Task: estimate the GGA-PBE result for sodium lanthanum oxide(110) [I4_1/amd] (film 10.2 angstroms in thickness).
Answer: γ_surf 1.1 J/m^2

Q: What does r²SCAN give for the (11-20) surface of SrAlGe [P-6m2] (4.3 Å film) (remark: doubtful: it includes the strain energy of another functional's geometry)?
A: The γ_surf is 0.9 J/m^2.

Task: estimate the GGA-PBE result for dirhodium trioxide(0001) [R-3c] (film 14.0 angstroms in thickness).
Answer: γ_surf 1.2 J/m^2

Task: estimate the PBE+D3 result for HgCdSeTe(11-20) [P3m1] (film 11.4 angstroms in thickness) (remark: doubtful: it includes the strain energy of another functional's geometry).
Answer: γ_surf 0.3 J/m^2

Task: estimate the DFT-LDA result for the (111) surface of fluorite-type CoSi2 [Fm-3m] (12.3 Å film) (remark: doubtful: it includes the strain energy of another functional's geometry).
Answer: γ_surf 1.8 J/m^2

Q: What does GGA-PBE give for ordered Sn0.5Si0.5O2(100) [Pmn2_1] (film 7.4 angstroms in thickness) (remark: doubtful: it includes the strain energy of another functional's geometry)?
A: The γ_surf is 1.3 J/m^2.

Q: What does GGA-PBEsol give for the (100) surface of AlB2N3 [I-4m2] (5.4 Å film)?
A: The γ_surf is 0.9 J/m^2.

Q: What does PET-OMat-S (machine-learned potential) give for Fe3Mn(11-20) [R-3m] (film 3.6 angstroms in thickness)?
A: The γ_surf is 2.6 J/m^2.

Q: What does SevenNet-l3i5 (machine-learned potential) give for B20 AlPd(001) (film 7.4 angstroms in thickness)?
A: The γ_surf is 1.3 J/m^2.

Q: What does MACE-MPA-0 (machine-learned potential) give for Hg3O2Cl2(001) [P2_1/c] (film 6.4 angstroms in thickness) (remark: doubtful: the cells may differ in a second way, such as a distortion that only some of them made, so their differences needn't come from the stated change)?
A: The γ_surf is 0.1 J/m^2.

Task: estimate the revPBE result for the (10-10) surface of Mg5In [P-62m] (19.2 Å film) (remark: doubtful: it includes the strain energy of another functional's geometry).
Answer: γ_surf 0.8 J/m^2

Task: estimate the GGA-PBE result for Bi2Sb2Te5Se(010) [Cm] (film 6.4 angstroms in thickness).
Answer: γ_surf 0.3 J/m^2

Q: What does PET-OMat-S (machine-learned potential) give for ScY(11-20) [P-6m2] (film 10.3 angstroms in thickness)?
A: The γ_surf is 1.0 J/m^2.

Q: What does GGA-PBEsol give for the (11-20) surface of Ca2NBr [R-3m] (3.7 Å film)?
A: The γ_surf is 0.6 J/m^2.

Q: What does PET-OMat-S (machine-learned potential) give for NiHfSi(110) [F-43m] (film 10.1 angstroms in thickness)?
A: The γ_surf is 2.2 J/m^2.

Q: What does r²SCAN give for ZnCdBe2Te3Se(010) [Cm] (film 4.1 angstroms in thickness) (remark: doubtful: it includes the strain energy of another functional's geometry)?
A: The γ_surf is 0.3 J/m^2.

Task: estimate the r²SCAN result for the (100) surface of HfSiS [P4/nmm] (8.8 Å film) (remark: doubtful: it includes the strain energy of another functional's geometry).
Answer: γ_surf 1.8 J/m^2

Task: estimate the GGA-PBE result for the (010) surface of Na2ZnGeO4 [C2/m] (7.6 Å film).
Answer: γ_surf 0.8 J/m^2

Q: What does GGA-PBE give for the (100) surface of Sr2ZrTiO6 [I4/m] (8.4 Å film) (remark: doubtful: it includes the strain energy of another functional's geometry)?
A: The γ_surf is 1.1 J/m^2.

Q: What does PBE+D3 give for the (110) surface of chalcopyrite ZnSnP2 [I-42d] (7.9 Å film) (remark: doubtful: it includes the strain energy of another functional's geometry)?
A: The γ_surf is 0.9 J/m^2.

Task: estimate the GGA-PBEsol result for NiCoB2(001) [P2_1/m] (film 5.3 angstroms in thickness).
Answer: γ_surf 2.6 J/m^2

Task: estimate the GGA-PBEsol result for Zn2Cd3S3Se2(11-20) [R3m] (film 6.1 angstroms in thickness).
Answer: γ_surf 0.4 J/m^2

Q: What does GGA-PBE give for InBP2(11-20) [R3m] (film 7.3 angstroms in thickness) (remark: doubtful: it includes the strain energy of another functional's geometry)?
A: The γ_surf is 0.1 J/m^2.

Task: estimate the GGA-PBEsol result for NiCoSi2(010) [Pmc2_1] (film 23.0 angstroms in thickness).
Answer: γ_surf 3.3 J/m^2